Task: estimate the r2SCAN result for TiSiO4 (space group Cmmm).
Answer: ρ 4.261 g/cm^3, average nearest-neighbour interatomic distance 1.821 Å, lattice constant a 6.221 Å, b-axis length 6.290 Å, c lattice constant 2.788 Å and ⟨dNN⟩ (Ti site, 6-fold coordination) 1.941 Å